Calculated properties

| Crystal | Symmetry | Case | Method | Remark | Result |
|---|---|---|---|---|---|
| Al3Fe2Mn | P4/mmm | - | r2SCAN meta-GGA | doubtful: it relaxed to a cell whose proportions differ from the given one's by over 8% | magnetic moment 1.3 Bohr magnetons per atom |
| InCo2U2 (1 0 0) | P4/mbm | 3.7 Å film | r2SCAN meta-GGA | - | electron work function 3.3 eV |